Calculated properties

* AgCu4Zn5 (space group P4/mmm), (101) surface, 11.2 Å film: vdW-DF3-opt1 density of states within about 0.2 eV of the Fermi level 0.267 states/eV per atom
* Mg3ZnO4 (space group P4/nmm), (100) surface, 6.0 Å film: HSE06 calculated band gap 2.76 eV
* BiCuPd6 (space group P4/mmm): r2SCAN density of states within about 0.4 eV of the Fermi level 0.841 states/eV per atom
* HgZnSeTe (space group P3m1), neutral Zn vacancy (next to 3 Se and 1 Te), 32-atom cell, from the pure elements: MACE-MPA-0+D3(BJ) (machine-learned potential) formation energy 1.77 eV